Simulation summary

Compound, Symmetry, System, Functional, Density of electronic states g(E) within roughly 0.4 eV on either side of the Fermi level [states/eV per atom]
Be17Ta2, R-3m, "neutral Be vacancy (12-fold site), 38-atom cell", GGA-PBEsol, 0.192
HfRh4Zn2Al, P4/mmm, -, GAM, 0.247
rhombohedral VB3, #166, "Vac_B^{0} defect (4-fold site), supercell of 32 atoms", HISS, 0.194
Sn2Ge3, I41, "neutral Sn-on-Ge antisite (next to 3 Ge and 1 Sn), 30-atom cell", r²SCAN, 0.037